formula; symmetry; case; method; work function φ [eV]
Ni₅GeAs₂; -; slab cut parallel to the (001) plane, about 11 Å thick (on the ordered crystal's own axes), with P for the outermost As; DFT-LDA; 5.37
CoPt2Ni3; P3m1; (11-20) surface, 5.3 Å film; HSE06 hybrid DFT; 4.49
Si3CSn2; Cm; (010) surface, 7.7 Å film; HSE06 hybrid DFT; 4.70
Mg3Y3AgZn2; P-62m; (10-10) surface, 19.4 Å film; r2SCAN meta-GGA; 3.11
Ti₄SnC₂P; P6̄m2; (112̄0) surface plane, 7.9 Å film; HSE06 hybrid DFT; 3.95
CaPd2InGa; -; (100) film, about 9 Å thick (on the ordered crystal's own axes), with Si for the outermost Ga; rev-vdW-DF2; 4.05
BaCa₂Mg; P4mm; (110) surface plane, 5.8 Å film; r²SCAN+SOC; 2.59
SrNi₂In₂; C2/m; (001) surface plane, 9.6 Å film; WC; 3.85